Calculated properties

PBE run on HfIrSi2 (space group Pmn21), (100) surface, 4.0 Å film finished: workfunction = 4.48 eV
PBE run on titanium(II) oxide (TiO), slab model of the (11-20) surface, ~8 Å thick, outermost Ti replaced by Sn finished: workfunction = 3.70 eV